Simulation summary

rev-vdW-DF2 predicts that ikunolite (Bi₄S₃) (#166) has a density of 7.79 g/cm³, an energy above competing phases of 28 meV/atom and a states at Fermi level of 0.16 per eV per atom. Experimentally, Bi4S3 (R-3m) has a density of 7.97 g/cm³ (ikunolite, natural mineral, about 8% of S replaced by Se, X-ray cell).
DFT-PBEsol predicts that hexagonal Pd₂Ge has a density of 10.75 g/cm³, an energy above competing phases of -67 meV/atom and a states at Fermi level of 0.22 per eV per atom. In experiments on it, the density is 10.69 g/cm³ (Fe2P type, X-ray density).
r2SCAN+rVV10 gives SrZrF6 (Cmme) a density of 4.47 g/cm³, an energy above competing phases of -3 meV/atom and a cohesive energy of 5.86 eV/atom.
DFT (r2SCAN) gives Sc5Ag4Si6 (Immm) a density of 5.19 g/cm³, an energy above competing phases of 58 meV/atom, a cohesive energy of 4.49 eV/atom and a states at Fermi level of 0.44 per eV per atom.
DFT (r2SCAN) predicts that ScHf₃N₄ (#221) has a density of 11.52 g/cm³, an energy above competing phases of 7 meV/atom, a cohesive energy of 7.34 eV/atom and a states at Fermi level of 0.25 per eV per atom.
DFT (r2SCAN) gives ThCo₂Ge₂ (#139) a density of 9.86 g/cm³, an energy above competing phases of -54 meV/atom, a cohesive energy of 5.20 eV/atom and a states at Fermi level of 0.51 per eV per atom.
r2SCAN+rVV10 gives Ir₃S₈ (#148) a density of 7.62 g/cm³, an energy above competing phases of -27 meV/atom and a cohesive energy of 4.77 eV/atom.
DFT (r2SCAN) predicts that Fe₅SiB₂ (#140) has a density of 6.94 g/cm³, an energy above competing phases of -3 meV/atom, a cohesive energy of 5.31 eV/atom and a states at Fermi level of 0.52 per eV per atom.
DFT (r2SCAN) predicts that Ge₃SiO₈ (#154) has a density of 3.88 g/cm³, an energy above competing phases of 51 meV/atom and a cohesive energy of 5.32 eV/atom.
DFT (r2SCAN) predicts that calcium orthogermanate (Ca₂GeO₄) (#62) has a density of 3.56 g/cm³, an energy above competing phases of -34 meV/atom and a cohesive energy of 5.55 eV/atom. As measured, it has a density of 3.53 g/cm³ (γ, olivine type).
DFT (r2SCAN) predicts that Zr3ZnS (Cmcm) has a density of 6.26 g/cm³, an energy above competing phases of 8 meV/atom, a cohesive energy of 5.18 eV/atom and a states at Fermi level of 0.86 per eV per atom.
DFT (r2SCAN) predicts that Er₄BSe₃ (#65) has a density of 8.60 g/cm³, an energy above competing phases of 11 meV/atom and a states at Fermi level of 0.23 per eV per atom.
DFT (r2SCAN) gives Sr2SnO4 (P42/ncm) a density of 5.71 g/cm³, an energy above competing phases of -11 meV/atom and a cohesive energy of 5.24 eV/atom.
DFT (r2SCAN) predicts that W₂AlSi₃ (#99) has a density of 9.59 g/cm³, an energy above competing phases of 11 meV/atom, a cohesive energy of 5.86 eV/atom and a states at Fermi level of 0.32 per eV per atom.
DFT (r2SCAN) gives Sc₄Mg₃Al (#123) a density of 2.62 g/cm³, an energy above competing phases of 15 meV/atom, a cohesive energy of 3.26 eV/atom and a states at Fermi level of 0.74 per eV per atom.
r2SCAN+rVV10 predicts that Ba₃Lu₄O₉ (#146) has a density of 8.16 g/cm³, an energy above competing phases of -7 meV/atom and a cohesive energy of 6.72 eV/atom.
DFT (r2SCAN) gives Pb₂PtO₆ (#136) a density of 10.02 g/cm³, an energy above competing phases of 38 meV/atom and a cohesive energy of 4.00 eV/atom.
r2SCAN+rVV10 gives La₃CoZn (#12) a density of 6.90 g/cm³, an energy above competing phases of 56 meV/atom, a cohesive energy of 3.98 eV/atom and a states at Fermi level of 0.67 per eV per atom.
r2SCAN+rVV10 predicts that Ti₃Mo₁₃ (#38) has a density of 9.31 g/cm³, an energy above competing phases of 29 meV/atom, a cohesive energy of 5.90 eV/atom and a states at Fermi level of 0.53 per eV per atom.
DFT (r2SCAN) gives Y₃HgS (#62) a density of 6.43 g/cm³, an energy above competing phases of 30 meV/atom, a cohesive energy of 4.34 eV/atom and a states at Fermi level of 0.58 per eV per atom.
hybrid DFT (HSE06) predicts that neodymium oxychloride (NdOCl) (#129) has a density of 5.82 g/cm³ and an energy above competing phases of -166 meV/atom.
DFT (r2SCAN) predicts that Zr₉Pt₁₁ (#87) has a density of 13.30 g/cm³, an energy above competing phases of 97 meV/atom, a cohesive energy of 6.77 eV/atom and a states at Fermi level of 0.57 per eV per atom.
DFT (r2SCAN) predicts that ZnRuO₄ (#13) has a density of 6.01 g/cm³, an energy above competing phases of 45 meV/atom and a cohesive energy of 4.31 eV/atom.
r2SCAN+U predicts that CaCoSi₂O₆ pyroxene has a density of 3.75 g/cm³ and an energy above competing phases of -9 meV/atom.
DFT (r2SCAN) gives PbIr2O6 (P-31m) a density of 9.38 g/cm³, an energy above competing phases of 73 meV/atom, a cohesive energy of 4.71 eV/atom and a states at Fermi level of 0.35 per eV per atom.
DFT (r2SCAN) gives CdAu₂GeS₄ (#33) a density of 6.03 g/cm³, an energy above competing phases of 46 meV/atom and a cohesive energy of 3.30 eV/atom.
DFT (r2SCAN) predicts that tristrontium tungstate (Sr₃WO₆) (#14) has a density of 6.11 g/cm³, an energy above competing phases of 6 meV/atom and a cohesive energy of 6.02 eV/atom.
DFT (r2SCAN) predicts that RbSc(SeO3)2 (R-3m) has a density of 3.86 g/cm³, an energy above competing phases of 104 meV/atom and a cohesive energy of 4.47 eV/atom.
DFT (r2SCAN) predicts that MgGa₂GeN₄ (#31) has a density of 5.26 g/cm³, an energy above competing phases of 4 meV/atom and a cohesive energy of 4.49 eV/atom.
r2SCAN+rVV10 gives MgZrBi (#129) a density of 7.59 g/cm³, an energy above competing phases of 222 meV/atom, a cohesive energy of 3.67 eV/atom and a states at Fermi level of 0.55 per eV per atom.
DFT-PBEsol gives half-Heusler MgAuSn a density of 8.54 g/cm³ and a states at Fermi level of 0.34 per eV per atom.
DFT (r2SCAN) gives Ca₂IrO₃ (#71) a density of 6.80 g/cm³, an energy above competing phases of 175 meV/atom, a cohesive energy of 5.53 eV/atom and a states at Fermi level of 0.33 per eV per atom.